Calculations on a C atom (in C4H10O3P; bonded to 3 H and C) of reacted BuPO3H2 (split into C4H10O3P (on Si) and H (on O)) on dried amorphous SiO2 substrate with exposed, strained silicon sites and 1.4 × 10¹⁴ free OH groups per cm² (coverage 0.69 per nm²) with HSE06 ΔSCF on r2SCAN+rVV10 geometries (remark: its lab check passed, but had no case like this; one small patch, and a learned potential made the glass; the surface is metastable, as it has a lower form; other products may be lower) yield a core-level C 1s binding energy (from the vacuum level of the adsorbate-free surface, calibrated to one measured line) of 290.43 eV. With r2SCAN ΔSCF on r2SCAN+rVV10 geometries, we obtain for a C atom (in C5O5W; bonded to O and W; one of 3 alike) of reacted W(CO)6 (split into C5O5W (on Ru) and CO (on Ru)) on Ru(0001) with a quarter monolayer of atomic oxygen adsorbed at hcp hollows in a (2×2) arrangement (coverage 0.99 per nm²) (remark: its lab check passed, but had no case like this; other products may be lower) a core-level C 1s binding energy (from the Fermi level, calibrated to one measured line) of 285.73 eV.